First-principles data

HSE06 (partly with r2SCAN force constants) + T-matrix and Boltzmann transport run on 3C-SiC, Na-for-C substitution (NaC), off-centre Na configuration, q = +3, n_def = 1 × 10^20 cm^-3, phonon–electron scattering omitted (remark: the same calculation in r2SCAN missed its lab check on dopants that give free carriers; the defect's scattering is probably a little low; from a small supercell, whose images affect the defect strongly; rough, as an atom is too loosely held to be harmonic) finished: lattice thermal conductivity at 300 K (with only the defect's force-constant change) = 133 W/(m K)
r2SCAN run on HfSiSe (P4/nmm), r2SCAN structure finished: ballistic conductance per area (across the (001) plane) = 0.0771 ×10¹⁵ S/m², ballistic conductance per area (across the (100) plane) = 0.303 ×10¹⁵ S/m², ballistic conductance per area (across the (110) plane) = 0.275 ×10¹⁵ S/m², ballistic conductance per area (across the (101) plane) = 0.287 ×10¹⁵ S/m², ballistic conductance per area (across the (111) plane) = 0.267 ×10¹⁵ S/m²
ωB97M-V//ωB97X-D3(BJ) run on the gas-phase dissociation ZnH(OtBu)⁻ → ZnH + OtBu⁻ (remark: not checked against measurements; the ion is at best metastable) finished: dissociation energy at 0 K = 1.91 eV
optB88-vdW//rev-vdW-DF2 run on an adlayer of tmm on Ru(10-15), 1.35 nm² cell, tmm: trimethylenemethane finished: mean formation energy per adsorbate (0.7 per nm², against CH4(g) and H2(g)) = 1.92 eV, mean formation energy per adsorbate (1.5 per nm², against CH4(g) and H2(g)) = 1.99 eV, mean formation energy per adsorbate (3.0 per nm², against CH4(g) and H2(g)) = 2.20 eV, mean formation energy per adsorbate (3.7 per nm², against CH4(g) and H2(g)) = 2.62 eV